DFT results

| compound | space group | case | method | remark | result |
|---|---|---|---|---|---|
| pristine Cu(111) | - | reaction CHO2* + H2O → HCOOH + OH* at a full inhibitor layer of HCOOH (bound by HCOOH → CHO2* + ½ H2; 6.7 per nm²), 1.48 nm² cell, gas at 10 Pa | transition-state theory on rev-vdW-DF2//r²SCAN+rVV10 | r2SCAN+rVV10 missed its lab check on layers' densities and losses; includes a rearrangement of the surface | Arrhenius parameter E_a for the rate constant from the adsorbed state at 250 °C 0.29 eV; lg(k/s⁻¹) for the reaction starting from the adsorbed state, 250 °C 10.5 |
| bixbyite In2O3 | Ia-3 | vacancy of O, net spin 0 μB at charge +2 and 1 μB at charge +1 | HISS | the host also self-traps holes; such values missed their lab check | full width at half maximum of the emission band at 0 K for hole capture at charge +1 0.43 eV |
| a-InGaZnO₄ (low density, 5.53 g/cc) | - | Zn atom (bonded to 4 O; 3.52 Å from the defect) at an O vacancy (charge +2; the missing O was bonded to 3 In and 1 Zn; nearest metals In at 2.2 Å, In at 2.4 Å, In at 2.8 Å, In at 3.3 Å and Zn at 3.5 Å) | HSE06 on r²SCAN geometries | such values missed their lab check; a learned potential made the glass; includes a lasting rearrangement of the glass; the sign means little, as η is near 1 | ⁶⁷Zn quadrupolar coupling constant C_Q -22.4 MHz |
| alpha-Al2O3 | R-3c | Ge on Al's site next to a vacancy of O, charge -2, spin 1/2, about C1 symmetry, nucleus: Al with 5 O at 1.78 to 2.19 Å, 2.36 Å from the atom with the most spin | DFT-HSE06 | - | ²⁷Al nuclear quadrupole coupling constant (NQCC) -13.2 MHz; η_EFG 0.62; spin density integrated over the atom's Voronoi cell 0.052 electrons; s-orbital spin population in the atom's PAW sphere 0.011 electrons; p contribution to the site's PAW-sphere spin magnetisation 0.012 electrons; N_d↑ − N_d↓ in the atom's PAW sphere 0.004 electrons |
| Si | P6₃/mmc, #194 | (0001) extrinsic stacking fault | LDA on r²SCAN geometries | not checked against measurements | planar fault energy -88.1 mJ/m² |
| adsorbate-free GaN(10-10) | - | neutral B atom on Ga's site, 1.32 nm² cell | HSE06-D3(BJ)//r²SCAN+rVV10 | r2SCAN+rVV10 missed its lab check | surface segregation energy referenced to layer 6, negative if favored -1.93 eV; ΔE_seg from layer 6 to layer 2, negative when the atom prefers layer 2 -0.63 eV; subsurface segregation energy from layer 6 to layer 3, negative if favored -0.10 eV; fourth-layer segregation energy, referenced to the sixth layer, negative if favourable -0.10 eV |
| S vacancy in freestanding monolayer 1T-SnS₂ | - | - | DFT-HSE06 | such sites, shapes and spins missed their lab check | total magnetic moment (spin only) in charge state +2 0.0 μB; total magnetic moment (spin only) in charge state +1 1 μB; total magnetic moment (spin only) in charge state 0 0.0 μB; total magnetic moment (spin only) in charge state -1 1 μB; total magnetic moment (spin only) in charge state -2 0.0 μB |
| gas-phase reaction SiMe(OMe)3 + H2O → SiMe(OH)(OMe)2 + MeOH | - | - | transition-state theory on ωB97M-V//PBE0-D3(BJ) | not checked against measurements; the barrier from the reactants' complex may be much higher | log10 of the pseudo-first-order rate constant in s⁻¹ at 100 Pa of co-reactant and 200 °C -9.4; log10 of the pseudo-first-order rate constant in s⁻¹ at 100 Pa of co-reactant and 300 °C -7.5; log10 of the pseudo-first-order rate constant in s⁻¹ at 100 Pa of co-reactant and 400 °C -6.1 |
| e + AsClBr → Cl + AsBr+ + 2e (dissociative ionization, gas phase) | - | - | ωB97M-V//ωB97X-D3(BJ) | not checked against measurements | E_th (thermochemical, 0 K) 11.84 eV |
| freestanding (100)-oriented ZrO₂ thin film 6 cation layers thick, cut from the ferroelectric orthorhombic Pca2_1 phase | - | polar axis c, 1×2 cell, bare, doped with 1 La for Zr and 1 interstitial H per 51 Å² cell, dopants in the outermost cation layer | r²SCAN+rVV10 | this method missed its lab check; the doped film is only metastable | ΔE_seg referenced to the film's central layers (negative if exothermic) -2.454 eV per La |
| Al3Sc | Pm-3m | Ta on Al's site, rich limits set by the pure elements or spontaneous vacancies, ignoring other compounds | DFT-r2SCAN | not checked against measurements | defect formation energy of dissolved Ta, Al-rich chemical potentials, bulk Ta reference 1.23 eV; defect formation energy of dissolved Ta, Sc-rich chemical potentials, bulk Ta reference 0.58 eV |
| GaN | - | iron interstitial (Feᵢ), charge +2, spin 2, about Cs symmetry, nucleus: Fe with 3 N at 1.93 to 2.08 Å and 6 Ga at 2.31 to 2.60 Å, part of the defect and with the most spin | DFT-HSE06 | transition-metal guests' couplings missed their lab check; the orbital term is left out, and may be large | ⁵⁷Fe hyperfine principal value of smallest magnitude -4.98 MHz; principal value of A(⁵⁷Fe) with the middle absolute value -18.1 MHz; largest-magnitude principal value of the ⁵⁷Fe hyperfine tensor -22.8 MHz; core polarisation contribution to the ⁵⁷Fe Fermi contact coupling -27.9 MHz |